Simulation summary

| Crystal | Space group | Case | Method | Remark | Result |
|---|---|---|---|---|---|
| the reaction (CH3)2NNH2* → N(CH3)2* + NH2* on Ru(0001) precovered with 9.8 NH per nm² | - | 1.02 nm² cell | RPBE//rev-vdW-DF2 | the layer rearranges into a higher form than its reference, and a lower one may exist; any barrier to entering the layer is left out | energy of the activated complex relative to the reactant in the gas phase 1.78 eV |
| BN in the cubic F-43m structure with 6.25% of the B atoms replaced by C (5.3×10²¹ cm⁻³) | - | neutral dopants in a periodic supercell, lattice constants fixed at the undoped r2SCAN values, 3m site symmetry, without SOC | HSE06 on r²SCAN geometries | not checked against measurements | supercell magnetic moment per dopant atom 1 μ_B; spin magnetic moment at the C site 0.44 μ_B; magnetic moment on the neighbours of C 0.13 μ_B |
| HfSiO4 | I41/amd | Al on Si's site next to Ti on Hf's site, charge +1, spin 1, about C1 symmetry, nucleus: O with 1 Al at 1.80 Å and 2 Hf at 2.20 to 2.36 Å, with the most spin | DD-PBE0 on HSE06 geometries | - | ¹⁷O isotropic hyperfine coupling constant -24.4 MHz; anisotropic ¹⁷O hyperfine coupling constant b (A∥ = a + 2b) -63.7 MHz; eQV_zz/h at the ¹⁷O nucleus -14.7 MHz; net unpaired spin inside the atomic Voronoi polyhedron 0.856 electrons |
| the reaction Hf(CH3O)(MeCp)2(NH3)* → Hf(CH3OH)(MeCp)2(NH2)* on Hf/N-terminated HfN(100) | - | - | optB88-vdW//rev-vdW-DF2 | the same calculation in rev-vdW-DF2 missed its lab check; the path's real top is probably higher; only an estimate, as no saddle converged | barrier height from the adsorbed reactant to the transition state 1.03 eV |
| one HF molecule on a free-standing h-BN monolayer with a pore of four hexagons fused like pyrene (16 atoms removed), each of the 10 pore-edge atoms saturated by one H | - | after relaxation the defect differs on its two sides, one called upper | RPBE-D3(0) on r²SCAN+rVV10 geometries | r2SCAN+rVV10 missed its lab check on the few such cases measured; partly strain, at r2SCAN+rVV10's lattice constant; only a gas that has settled in a well meets a barrier | ΔETS for permeation (vs. free gas) -0.256 eV |
| monoclinic HfO2 | P21/c | In on Hf's site next to Ta on Hf's site, in its lowest form at each charge | DD-r²SCAN | not checked against measurements | (+/0) CTL above the VBM 0.85 eV; linear pressure coefficient of ε(+1/0) − E_VBM -4 meV/GPa; linear pressure coefficient of E_CBM − ε(+1/0) 12 meV/GPa |
| 3C polytype of SiC (F-43m) with selenium substituting for 3.12% of the carbon at a dopant density of 1.5×10²¹ cm⁻³ | - | neutral dopants arranged periodically, fixed undoped r2SCAN cell, without spin-orbit interaction | LAK on r²SCAN geometries | not checked against measurements | Bloch character of the unfolded band at the Fermi energy 55 %; selenium admixture in the band at the Fermi energy 4.2 %; contribution of the replaced host atom to the band at the Fermi surface before doping 0.9 % |
| interstitially dissolved N at the Σ5 (310)[001] symmetric tilt GB of fcc Cu | - | 1 N atom per 0.20 nm² of GB, loaded normal to the GB at 0 K, lateral dimensions fixed, 40-site bicrystal, minimum width 3.6 Å, GB spacing 12 Å, strain relative to the clean bicrystal length, tension positive | r²SCAN | - | axial stress at an applied strain of 0% -4.5 GPa; axial stress at an applied strain of 3% 1.2 GPa; axial stress at an applied strain of 6% 6.2 GPa; axial stress at an applied strain of 9% 8.7 GPa; axial stress at an applied strain of 12% 11.3 GPa; axial stress at an applied strain of 15% 12.7 GPa |
| silicon (111) surface with one CH3 bonded to every outermost atom | - | surface C atom (bonded to 2 H and Si, and to Ru of the adsorbate; 0.1 Å above the adsorbate-free surface's top heavy atom) beside reacted RuO4 (split into HORu (with H from the slab, on C) and 3 × O (on Si)), adsorbate coverage of 0.87 per nm² | HSE06 ΔSCF on r²SCAN+rVV10 geometries | its lab check passed, but had no case like this; other products may be lower | binding energy Eb of the carbon 1s level with respect to the vacuum level of the surface without adsorbates (calibrated to one measured line) 287.08 eV |
| nitrided SiO2 on the (0001) and (000-1) faces of 4H-SiC | - | Si atom (bonded to 4 C at 1.86 to 1.95 Å; 2.5 Å from the defect's centre; 0.7 Å into the 4H-SiC from the interface at the Si face (0001) of 4H-SiC) at interstitial H (charge 0; spin moment 1 μB; 1.1 Å into the amorphous SiO2 from the interface at the Si face (0001) of 4H-SiC) in a stack | PBEsol ΔSCF on HSE06 geometries | atoms' shifts narrowly missed their lab check; one small model of the interface; the frozen core made Si's shifts 12% too large in test molecules | initial-state term of the Si 2p XPS chemical shift, measured from the mean peak position within the 4H-SiC of the defect-free model -0.12 eV; screening contribution to the Si 2p binding-energy shift, referenced to the average peak position inside the 4H-SiC without the defect 0.08 eV |
| the second transition state in the aqueous cleavage of the Si-Si bond of SiH2(OH)-SiH3 (a cluster model of silicon) by F⁻ with NH4⁺ | - | 3 further explicit waters, etchant at 1 mol/L, its parts already together, associative path; at this point: Si-Si breaks | ωB97M-V/SMD//B3LYP-D4 | - | Si-Si Wiberg bond order (bond to the leaving group) 0.24; central Si atomic charge (IAO) 1.36 e; IAO charge on the leaving Si -0.24 e |
| 4H-SiC | P63mc | Ga on Si's site next to Ga on Si's site, in its lowest form at each charge | HSE | the spin is unsure; not checked against measurements | (0/-1) charge transition level above the VBM at -1.5% hydrostatic volume change 0.362 eV; (0/-1) charge transition level above the VBM at +1.5% hydrostatic volume change 0.347 eV; Fermi level above EV at which the stable charge state changes between 0 and -1, with -2% biaxial strain in the (001) plane 0.378 eV; Fermi level above EV at which the stable charge state changes between 0 and -1, with +2% biaxial strain in the (001) plane 0.185 eV; thermodynamic transition level (0/-1) relative to the valence band maximum, uniaxial stress along [100] giving -1% strain, energetically preferred orientation 0.361 eV; thermodynamic transition level (0/-1) relative to the valence band maximum, uniaxial stress along [100] giving +1% strain, energetically preferred orientation 0.335 eV |
| a-Ta2O5 between two TiN(001) contacts (5.2 extra O/nm²) | - | Ta atom (bonded to 6 O at 1.87 to 2.18 Å; bonded to the added O; 3.2 Å into the amorphous Ta2O5 from the electrode's outer plane) at interstitial O (1.8 Å into the amorphous Ta2O5 from the electrode's outer plane) in a stack | LAK ΔSCF on r²SCAN geometries | atoms' shifts narrowly missed their lab check; one small model of the interface; includes a wider rearrangement of the stack; a final state screened by an electron from the metal, up to 1 eV under the poorly screened one; the shift's zero is unsure by a few tenths of an eV | Ta 4f XPS chemical shift from the mean binding energy 3–5.5 Å from the metal electrode in defect-free amorphous Ta2O5 -0.19 eV |
| the reaction NH3* → NH2* + H* on Rh(211) precovered with 1.7 (Cp) per nm² | - | 1.78 nm² cell | harmonic transition-state theory on rev-vdW-DF2 | this method missed its lab check on clean surfaces' barriers; the search may have missed a lower arrangement of the layer; any barrier to entering the layer is left out | log10(sr) at 300 °C, with sr the reactive sticking coefficient without blocking by the layer -0.8 |
| Zn_Si defect 5.1 Å beneath the Si/Ti-terminated (0001) surface of Ti5Si3 | - | - | BEEF-vdW on rescaled rev-vdW-DF2 geometries | the same calculation in rev-vdW-DF2 missed its lab check on pure metals | substitution energy of Zn for Si relative to bulk Zn and bulk Si 1.87 eV |
| amorphous ternary oxide containing indium and zinc in a mole ratio of 1 to 2 | - | Zn atom (bonded to 4 O; 3.88 Å from the defect) (the lower in coupling of 2 such) at an O vacancy (charge 0; the missing O was bonded to 4 Zn; nearest metals Zn at 1.6 Å, Zn at 1.7 Å, Zn at 1.8 Å, Zn at 2.4 Å and Zn at 3.4 Å) | r²SCAN | such values missed their lab check; a learned potential made the glass | zinc-67 quadrupolar coupling C_Q 15.3 MHz; electric field gradient asymmetry parameter 0.65 |